Computed values

formula  symmetry  theory  result
tetragonal Br4Na2Pt  No. 139  r2SCAN+rVV10  electron density of states mass 1.5 m_e; effective density of conduction states at 300 K 4.6e+19 per cm³; distance to the next conduction band 3.89 eV; hole mass 2.9 m_e; hole density of states mass 10 m_e; effective density of valence states at 300 K 8.1e+20 per cm³
orthorhombic ordered TlI0.25Cl0.75  No. 65  r2SCAN+rVV10  electron density of states mass 0.55 m_e; effective density of conduction states at 300 K 1e+19 per cm³; distance to the next conduction band 0.29 eV; hole mass 0.41 m_e; hole density of states mass 0.44 m_e; effective density of valence states at 300 K 7.2e+18 per cm³
tetragonal AuCsSe2  No. 127  r2SCAN+rVV10  electron density of states mass 2.2 m_e; effective density of conduction states at 300 K 8.5e+19 per cm³; distance to the next conduction band 0.00 eV; hole mass 1.1 m_e; hole density of states mass 2.1 m_e; effective density of valence states at 300 K 7.7e+19 per cm³
Fr2NaAsF6  Fm-3m  r2SCAN  electron density of states mass 8.1 m_e; effective density of conduction states at 300 K 5.8e+20 per cm³; distance to the next conduction band 0.00 eV; hole mass 6.6 m_e; hole density of states mass 18 m_e; effective density of valence states at 300 K 1.8e+21 per cm³
orthorhombic F3K2O4SSb  No. 19  r2SCAN  electron density of states mass 10 m_e; effective density of conduction states at 300 K 8.5e+20 per cm³; distance to the next conduction band 0.00 eV; hole mass 12 m_e; hole density of states mass 12 m_e; effective density of valence states at 300 K 1.1e+21 per cm³
triclinic C14H26CoO6  No. 2  r2SCAN+rVV10  electron density of states mass 16 m_e; effective density of conduction states at 300 K 1.6e+21 per cm³; distance to the next conduction band of its spin 0.33 eV; distance to the conduction bottom of the other spin 0.35 eV; hole density of states mass 13 m_e; effective density of valence states at 300 K 1.2e+21 per cm³
monoclinic AtCl4Rb5  No. 12  r2SCAN+rVV10  electron density of states mass 0.39 m_e; effective density of conduction states at 300 K 6.1e+18 per cm³; distance to the next conduction band 1.56 eV; hole mass 1.8 m_e; hole density of states mass 5.2 m_e; effective density of valence states at 300 K 2.9e+20 per cm³
Rb3Tl3SrBr8  R-3m  r2SCAN+rVV10  electron density of states mass 0.58 m_e; effective density of conduction states at 300 K 1.1e+19 per cm³; distance to the next conduction band 0.35 eV; hole mass 2.0 m_e; hole density of states mass 5.1 m_e; effective density of valence states at 300 K 2.9e+20 per cm³
AuC3NH5Cl  P21/m  r2SCAN+rVV10  electron density of states mass 5.0 m_e; effective density of conduction states at 300 K 2.8e+20 per cm³; distance to the next conduction band 0.36 eV; hole mass 2.9 m_e; hole density of states mass 4.6 m_e; effective density of valence states at 300 K 2.4e+20 per cm³
tetragonal MnO4Sn  No. 109  r2SCAN+U  electron density of states mass 2.8 m_e; effective density of conduction states at 300 K 1.2e+20 per cm³; distance to the next conduction band of its spin 0.17 eV; hole mass 1.7 m_e; hole density of states mass 1.6 m_e; effective density of valence states at 300 K 5.2e+19 per cm³
tetragonal BaKO4Pa  No. 107  r2SCAN  electron density of states mass 32 m_e; effective density of conduction states at 300 K 4.6e+21 per cm³; distance to the next conduction band 0.25 eV; hole mass 6.1 m_e; hole density of states mass 7.6 m_e; effective density of valence states at 300 K 5.2e+20 per cm³
monoclinic Fe2O13Ru2Sr8  No. 12  r2SCAN+U  electron density of states mass 13 m_e; effective density of conduction states at 300 K 1.2e+21 per cm³; distance to the next conduction band of its spin 0.13 eV; hole density of states mass 16 m_e; effective density of valence states at 300 K 1.5e+21 per cm³; distance to the next valence band of its spin 0.52 eV
rhombohedral B2KO6RaY  No. 160  r2SCAN  electron density of states mass 0.47 m_e; effective density of conduction states at 300 K 8.2e+18 per cm³; distance to the next conduction band 0.92 eV; hole mass 1.8 m_e; hole density of states mass 3.1 m_e; effective density of valence states at 300 K 1.3e+20 per cm³
anti-Ruddlesden–Popper Bi2Ca4O  -  r2SCAN+rVV10  electron density of states mass 0.32 m_e; effective density of conduction states at 300 K 4.6e+18 per cm³; distance to the next conduction band 0.38 eV; hole mass 0.37 m_e; hole density of states mass 0.69 m_e; effective density of valence states at 300 K 1.4e+19 per cm³
rhombohedral ClHHfTe  No. 160  r2SCAN+rVV10  electron density of states mass 2.6 m_e; effective density of conduction states at 300 K 1e+20 per cm³; distance to the next conduction band 0.45 eV; hole mass 0.93 m_e; hole density of states mass 3.1 m_e; effective density of valence states at 300 K 1.4e+20 per cm³
Rb2Al2Sb2O7  P-3m1  r2SCAN  electron density of states mass 1.2 m_e; effective density of conduction states at 300 K 3.4e+19 per cm³; distance to the next conduction band 1.27 eV; hole mass 5.1 m_e; hole density of states mass 11 m_e; effective density of valence states at 300 K 9.7e+20 per cm³
orthorhombic Sb2Se4Sr  No. 63  r2SCAN+rVV10  electron density of states mass 0.18 m_e; effective density of conduction states at 300 K 2e+18 per cm³; distance to the next conduction band 0.13 eV; hole mass 0.39 m_e; hole density of states mass 0.61 m_e; effective density of valence states at 300 K 1.2e+19 per cm³
orthorhombic AgCuS  No. 70  r2SCAN  electron density of states mass 0.26 m_e; effective density of conduction states at 300 K 3.4e+18 per cm³; distance to the next conduction band 0.40 eV; hole mass 0.92 m_e; hole density of states mass 1.4 m_e; effective density of valence states at 300 K 4.4e+19 per cm³
orthorhombic CuRbSe4  No. 19  r2SCAN+rVV10  electron density of states mass 2.6 m_e; effective density of conduction states at 300 K 1e+20 per cm³; distance to the next conduction band 0.00 eV; hole mass 2.7 m_e; hole density of states mass 4.6 m_e; effective density of valence states at 300 K 2.5e+20 per cm³
tetragonal HfLi2MgS4  No. 119  r2SCAN  electron density of states mass 0.80 m_e; effective density of conduction states at 300 K 1.8e+19 per cm³; distance to the next conduction band 0.99 eV; hole mass 0.89 m_e; hole density of states mass 2.2 m_e; effective density of valence states at 300 K 8.1e+19 per cm³
orthorhombic CsNpSe3Zn  No. 63  r2SCAN+rVV10  electron density of states mass 0.69 m_e; effective density of conduction states at 300 K 1.5e+19 per cm³; distance to the next conduction band of its spin 0.20 eV; distance to the conduction bottom of the other spin 0.15 eV; hole mass 0.89 m_e; hole density of states mass 2.2 m_e
monoclinic Cl6KTi2  No. 12  r2SCAN+U+rVV10  electron density of states mass 3.8 m_e; effective density of conduction states at 300 K 1.9e+20 per cm³; distance to the next conduction band of its spin 0.76 eV; distance to the conduction bottom of the other spin 1.55 eV; hole mass 6.4 m_e; hole density of states mass 10 m_e
rhombohedral Cl6Na2RbY  No. 146  r2SCAN+rVV10  electron density of states mass 18 m_e; effective density of conduction states at 300 K 1.9e+21 per cm³; distance to the next conduction band 0.01 eV; hole mass 7.5 m_e; hole density of states mass 16 m_e; effective density of valence states at 300 K 1.6e+21 per cm³
orthorhombic Co2Fe12O24Zn3  No. 44  r2SCAN+U  electron density of states mass 6.0 m_e; effective density of conduction states at 300 K 3.7e+20 per cm³; distance to the next conduction band of its spin 0.00 eV; distance to the conduction bottom of the other spin 1.02 eV; hole mass 6.0 m_e; hole density of states mass 4.4 m_e
monoclinic K2Np3O12V  No. 12  r2SCAN  electron density of states mass 1.7 m_e; effective density of conduction states at 300 K 5.7e+19 per cm³; distance to the next conduction band of its spin 0.03 eV; distance to the conduction bottom of the other spin 0.22 eV; hole mass 2.1 m_e; hole density of states mass 2.6 m_e
monoclinic Ba2Cl6Mg  No. 14  r2SCAN+rVV10  electron density of states mass 2.3 m_e; effective density of conduction states at 300 K 8.6e+19 per cm³; distance to the next conduction band 0.00 eV; hole mass 3.0 m_e; hole density of states mass 3.5 m_e; effective density of valence states at 300 K 1.6e+20 per cm³
orthorhombic Al2Bi3Rb3  No. 63  r2SCAN+rVV10  electron density of states mass 0.97 m_e; effective density of conduction states at 300 K 2.4e+19 per cm³; distance to the next conduction band 0.61 eV; hole mass 0.52 m_e; hole density of states mass 0.68 m_e; effective density of valence states at 300 K 1.4e+19 per cm³
orthorhombic ordered Ga0.5Al0.5PS4  No. 16  r2SCAN+rVV10  electron density of states mass 5.1 m_e; effective density of conduction states at 300 K 2.9e+20 per cm³; distance to the next conduction band 0.06 eV; hole mass 2.1 m_e; hole density of states mass 2.1 m_e; effective density of valence states at 300 K 7.5e+19 per cm³
triclinic Ca2O8Sb2  No. 2  r2SCAN  electron density of states mass 1.5 m_e; effective density of conduction states at 300 K 4.5e+19 per cm³; distance to the next conduction band 1.40 eV; hole mass 11 m_e; hole density of states mass 16 m_e; effective density of valence states at 300 K 1.6e+21 per cm³
tetragonal Nb2O6W  No. 136  r2SCAN+U  electron density of states mass 1.6 m_e; effective density of conduction states at 300 K 5.2e+19 per cm³; distance to the next conduction band of its spin 0.31 eV; hole mass 1.5 m_e; hole density of states mass 4.7 m_e; effective density of valence states at 300 K 2.6e+20 per cm³
tetragonal Cs2F6MnNa  No. 139  r2SCAN+U  electron density of states mass 6.2 m_e; effective density of conduction states at 300 K 3.9e+20 per cm³; distance to the conduction bottom of the other spin 2.15 eV; hole mass 12 m_e; hole density of states mass 7.0 m_e; effective density of valence states at 300 K 4.7e+20 per cm³
triclinic AgPS4  No. 2  r2SCAN+rVV10  electron density of states mass 1.3 m_e; effective density of conduction states at 300 K 3.6e+19 per cm³; distance to the next conduction band 0.31 eV; hole mass 1.7 m_e; hole density of states mass 1.7 m_e; effective density of valence states at 300 K 5.5e+19 per cm³